Calculated properties

According to SevenNet-0+D3(BJ) (machine-learned potential), BaSbCl (space group Cc) (uniaxial strain ∥ [010]: +1.5%) (remark: doubtful: it relaxed to a cell whose proportions differ from the given one's by over 8%) has a lowest optical phonon at the zone centre (negative if imaginary) of 33.05 cm⁻¹. According to r2SCAN, Ga$_2$Y (space group P6/mmm) (remark: doubtful: two programs disagree under PBEsol) has a lowest optical phonon at the zone centre (negative if imaginary) of 49.65 cm⁻¹. According to MACE-MPA-0 (machine-learned potential), Cu$_2$Ba$_4$O$_3$Se$_3$ (space group Cm) (remark: doubtful: it relaxed to a cell whose proportions differ from the given one's by over 8%) has a lowest optical phonon at the zone centre (negative if imaginary) of 17.85 cm⁻¹. According to GFN1-xTB (tight binding), ordered AlP$_{0.25}$As$_{0.5}$Sb$_{0.25}$ (space group Pmm2) has a lowest optical phonon at the zone centre (negative if imaginary) of -30.01 cm⁻¹. According to MACE-MPA-0 (machine-learned potential), BiInCu$_2$Au$_2$ (space group I4mm) has a lowest optical phonon at the zone centre (negative if imaginary) of 15.07 cm⁻¹. According to PBE+D3(BJ), MoZrS$_4$ (space group P$\bar{6}$m2) (-2.4% equibiaxial strain in (0001)) has a lowest optical phonon at the zone centre (negative if imaginary) of 26.42 cm⁻¹. According to PBE, ordered Mg$_{0.5}$Zn$_{0.5}$O (space group P3m1) has a lowest optical phonon at the zone centre (negative if imaginary) of 129.8 cm⁻¹ and a mean electronic relative permittivity of 3.764. At the LDA level, Pb2SSe (space group P4/nmm) shows a lowest optical phonon at the zone centre (negative if imaginary) of 28.08 cm⁻¹.